According to r2SCAN+rVV10, amorphous Sb40S32Se28 (remark: a learned potential made the glass) has a harmonic heat capacity at 100 K of 0.213 J/g·K, a harmonic heat capacity at 150 K of 0.253 J/g·K, a harmonic heat capacity at 200 K of 0.273 J/g·K, a harmonic heat capacity at 250 K of 0.285 J/g·K, a harmonic heat capacity at 300 K of 0.291 J/g·K and a harmonic heat capacity at 400 K of 0.298 J/g·K.
According to r2SCAN+rVV10, glassy Ge17In20Te63 (remark: a learned potential made the glass) has a harmonic heat capacity at 100 K of 0.175 J/g·K, a harmonic heat capacity at 150 K of 0.195 J/g·K, a harmonic heat capacity at 200 K of 0.203 J/g·K, a harmonic heat capacity at 250 K of 0.208 J/g·K, a harmonic heat capacity at 300 K of 0.210 J/g·K and a harmonic heat capacity at 400 K of 0.212 J/g·K.
According to r2SCAN+rVV10, glassy Si–B–H (13 at.% Si, 78 at.% B and 9 at.% H, 1.985 g/cm3) (remark: a learned potential made the glass) has a harmonic heat capacity at 100 K of 0.214 J/g·K, a harmonic heat capacity at 150 K of 0.440 J/g·K, a harmonic heat capacity at 200 K of 0.677 J/g·K, a harmonic heat capacity at 250 K of 0.895 J/g·K, a harmonic heat capacity at 300 K of 1.08 J/g·K and a harmonic heat capacity at 400 K of 1.36 J/g·K.
According to r2SCAN+rVV10, glassy As26Ge28Sb15Se31 (remark: a learned potential made the glass) has a harmonic heat capacity at 500 K of 0.297 J/g·K and a harmonic heat capacity at 600 K of 0.298 J/g·K.
According to r2SCAN+rVV10, amorphous Si50K30Ge20 oxide (remark: a learned potential made the glass; the cells have voids) has a harmonic heat capacity at 100 K of 0.301 J/g·K, a harmonic heat capacity at 150 K of 0.423 J/g·K, a harmonic heat capacity at 200 K of 0.517 J/g·K, a harmonic heat capacity at 250 K of 0.594 J/g·K, a harmonic heat capacity at 300 K of 0.657 J/g·K and a harmonic heat capacity at 400 K of 0.750 J/g·K.
According to r2SCAN+rVV10, glassy Hf0.59Si0.29Y0.12O1.94 (remark: a learned potential made the glass) has a harmonic heat capacity at 100 K of 0.137 J/g·K, a harmonic heat capacity at 150 K of 0.206 J/g·K, a harmonic heat capacity at 200 K of 0.261 J/g·K, a harmonic heat capacity at 250 K of 0.303 J/g·K, a harmonic heat capacity at 300 K of 0.336 J/g·K and a harmonic heat capacity at 400 K of 0.380 J/g·K.
At the r2SCAN+rVV10 level, glassy La0.53Hf0.23Zr0.17Si0.07O1.735 (remark: a learned potential made the glass) shows a harmonic heat capacity at 500 K of 0.388 J/g·K and a harmonic heat capacity at 600 K of 0.399 J/g·K.
According to r2SCAN+rVV10, glassy AlBaBOxNy (Al:Ba:B = 42:34:24, O:N = 89:11) (remark: a learned potential made the glass) has a harmonic heat capacity at 500 K of 0.582 J/g·K and a harmonic heat capacity at 600 K of 0.611 J/g·K.
According to DFT-r2SCAN, melt-quenched amorphous B24Co27Fe38Sc11 (remark: a learned potential made the glass) has a harmonic heat capacity at 500 K of 0.524 J/g·K and a harmonic heat capacity at 600 K of 0.534 J/g·K.
According to r2SCAN+rVV10, amorphous Hf55Lu34Al11 oxide (remark: a learned potential made the glass) has a harmonic heat capacity at 100 K of 0.122 J/g·K, a harmonic heat capacity at 150 K of 0.178 J/g·K, a harmonic heat capacity at 200 K of 0.222 J/g·K, a harmonic heat capacity at 250 K of 0.255 J/g·K, a harmonic heat capacity at 300 K of 0.280 J/g·K and a harmonic heat capacity at 400 K of 0.311 J/g·K.
At the r2SCAN+rVV10 level, glassy LaHfAlZrOxNy (La:Hf:Al:Zr = 29:26:24:21, O:N = 94:6) (remark: a learned potential made the glass) shows a harmonic heat capacity at 500 K of 0.430 J/g·K and a harmonic heat capacity at 600 K of 0.444 J/g·K.
At the r2SCAN+rVV10 level, amorphous Sb23Ga17Se60 (remark: a learned potential made the glass) shows a harmonic heat capacity at 500 K of 0.281 J/g·K and a harmonic heat capacity at 600 K of 0.283 J/g·K.
According to r2SCAN+rVV10, amorphous Zr45Sr33Al17La5 oxynitride with 38% N (remark: a learned potential made the glass) has a harmonic heat capacity at 100 K of 0.197 J/g·K, a harmonic heat capacity at 150 K of 0.286 J/g·K, a harmonic heat capacity at 200 K of 0.354 J/g·K, a harmonic heat capacity at 250 K of 0.404 J/g·K, a harmonic heat capacity at 300 K of 0.440 J/g·K and a harmonic heat capacity at 400 K of 0.485 J/g·K.
According to r2SCAN+rVV10, glassy As7Ge24Se40Te29 (remark: a learned potential made the glass) has a harmonic heat capacity at 100 K of 0.197 J/g·K, a harmonic heat capacity at 150 K of 0.231 J/g·K, a harmonic heat capacity at 200 K of 0.247 J/g·K, a harmonic heat capacity at 250 K of 0.256 J/g·K, a harmonic heat capacity at 300 K of 0.261 J/g·K and a harmonic heat capacity at 400 K of 0.266 J/g·K.
At the DFT-r2SCAN level, melt-quenched amorphous B21Co56Fe23 (remark: a learned potential made the glass) shows a harmonic heat capacity at 500 K of 0.489 J/g·K and a harmonic heat capacity at 600 K of 0.498 J/g·K.
According to r2SCAN+rVV10, glassy Hf0.88Ti0.12O2 (remark: a learned potential made the glass) has a harmonic heat capacity at 500 K of 0.342 J/g·K and a harmonic heat capacity at 600 K of 0.354 J/g·K.
According to r2SCAN+rVV10, glassy Ge35Se15Sn15Te35 (remark: a learned potential made the glass) has a harmonic heat capacity at 100 K of 0.197 J/g·K, a harmonic heat capacity at 150 K of 0.222 J/g·K, a harmonic heat capacity at 200 K of 0.233 J/g·K, a harmonic heat capacity at 250 K of 0.239 J/g·K, a harmonic heat capacity at 300 K of 0.242 J/g·K and a harmonic heat capacity at 400 K of 0.246 J/g·K.
At the DFT-r2SCAN level, melt-quenched amorphous B24Fe70W6 (remark: a learned potential made the glass) shows a harmonic heat capacity at 100 K of 0.198 J/g·K, a harmonic heat capacity at 150 K of 0.287 J/g·K, a harmonic heat capacity at 200 K of 0.342 J/g·K, a harmonic heat capacity at 250 K of 0.377 J/g·K, a harmonic heat capacity at 300 K of 0.401 J/g·K and a harmonic heat capacity at 400 K of 0.429 J/g·K.
According to r2SCAN+rVV10, glassy Ta0.43Zr0.35La0.22O2.105 (remark: a learned potential made the glass) has a harmonic heat capacity at 500 K of 0.398 J/g·K and a harmonic heat capacity at 600 K of 0.411 J/g·K.
According to r2SCAN+rVV10, glassy Ti0.88Zr0.12O2 (remark: a learned potential made the glass) has a harmonic heat capacity at 500 K of 0.773 J/g·K and a harmonic heat capacity at 600 K of 0.802 J/g·K.
At the DFT-r2SCAN level, melt-quenched amorphous Al27Zr73 (remark: a learned potential made the glass) shows a harmonic heat capacity at 100 K of 0.215 J/g·K, a harmonic heat capacity at 150 K of 0.268 J/g·K, a harmonic heat capacity at 200 K of 0.294 J/g·K, a harmonic heat capacity at 250 K of 0.308 J/g·K, a harmonic heat capacity at 300 K of 0.317 J/g·K and a harmonic heat capacity at 400 K of 0.325 J/g·K.
At the r2SCAN+rVV10 level, amorphous Ta44Al36Hf13Si7 oxide (remark: a learned potential made the glass) shows a harmonic heat capacity at 500 K of 0.442 J/g·K and a harmonic heat capacity at 600 K of 0.462 J/g·K.
According to r2SCAN+rVV10, glassy Si0.8Ge0.12P0.08O2.04 (remark: a learned potential made the glass; the cells have voids) has a harmonic heat capacity at 500 K of 0.901 J/g·K and a harmonic heat capacity at 600 K of 0.960 J/g·K.
At the DFT-r2SCAN level, melt-quenched amorphous Cu59Zr41 (remark: a learned potential made the glass) shows a harmonic heat capacity at 100 K of 0.230 J/g·K, a harmonic heat capacity at 150 K of 0.279 J/g·K, a harmonic heat capacity at 200 K of 0.300 J/g·K, a harmonic heat capacity at 250 K of 0.311 J/g·K, a harmonic heat capacity at 300 K of 0.318 J/g·K and a harmonic heat capacity at 400 K of 0.324 J/g·K.
At the r2SCAN+rVV10 level, glassy C0.46Si0.35B0.11N0.08 (2.866 g/cm3) (remark: a learned potential made the glass) shows a harmonic heat capacity at 100 K of 0.148 J/g·K, a harmonic heat capacity at 150 K of 0.314 J/g·K, a harmonic heat capacity at 200 K of 0.480 J/g·K, a harmonic heat capacity at 250 K of 0.630 J/g·K, a harmonic heat capacity at 300 K of 0.757 J/g·K and a harmonic heat capacity at 400 K of 0.949 J/g·K.
At the r2SCAN+rVV10 level, amorphous In8Se72Te20 (remark: a learned potential made the glass) shows a harmonic heat capacity at 500 K of 0.269 J/g·K and a harmonic heat capacity at 600 K of 0.270 J/g·K.
At the DFT-r2SCAN level, melt-quenched amorphous B11Fe76Si13 (remark: a learned potential made the glass) shows a harmonic heat capacity at 100 K of 0.238 J/g·K, a harmonic heat capacity at 150 K of 0.339 J/g·K, a harmonic heat capacity at 200 K of 0.399 J/g·K, a harmonic heat capacity at 250 K of 0.435 J/g·K, a harmonic heat capacity at 300 K of 0.458 J/g·K and a harmonic heat capacity at 400 K of 0.485 J/g·K.
According to r2SCAN+rVV10, glassy S0.5Li0.375P0.125 (remark: a learned potential made the glass) has a harmonic heat capacity at 500 K of 1.04 J/g·K and a harmonic heat capacity at 600 K of 1.06 J/g·K.
According to r2SCAN+rVV10, glassy SiZrBaOxNy (Si:Zr:Ba = 66:22:12, O:N = 34:66) (remark: a learned potential made the glass) has a harmonic heat capacity at 100 K of 0.177 J/g·K, a harmonic heat capacity at 150 K of 0.278 J/g·K, a harmonic heat capacity at 200 K of 0.367 J/g·K, a harmonic heat capacity at 250 K of 0.441 J/g·K, a harmonic heat capacity at 300 K of 0.501 J/g·K and a harmonic heat capacity at 400 K of 0.590 J/g·K.
According to r2SCAN+rVV10, glassy Si0.61Ti0.3Nb0.09O2.045 (remark: a learned potential made the glass) has a harmonic heat capacity at 500 K of 0.853 J/g·K and a harmonic heat capacity at 600 K of 0.901 J/g·K.
At the r2SCAN+rVV10 level, amorphous Hf50Zr27Al13Nb10 oxide (remark: a learned potential made the glass) shows a harmonic heat capacity at 100 K of 0.137 J/g·K, a harmonic heat capacity at 150 K of 0.211 J/g·K, a harmonic heat capacity at 200 K of 0.270 J/g·K, a harmonic heat capacity at 250 K of 0.315 J/g·K, a harmonic heat capacity at 300 K of 0.348 J/g·K and a harmonic heat capacity at 400 K of 0.391 J/g·K.
According to r2SCAN+rVV10, glassy Zn0.58Ga0.24Si0.18O1.3 (remark: a learned potential made the glass) has a harmonic heat capacity at 100 K of 0.239 J/g·K, a harmonic heat capacity at 150 K of 0.341 J/g·K, a harmonic heat capacity at 200 K of 0.420 J/g·K, a harmonic heat capacity at 250 K of 0.480 J/g·K, a harmonic heat capacity at 300 K of 0.526 J/g·K and a harmonic heat capacity at 400 K of 0.588 J/g·K.